Simulation summary

formula	space group	theory	ΔH_f [eV atom⁻¹]
Ba5Ta2O9Cl2	No. 194	r2SCAN	-3.2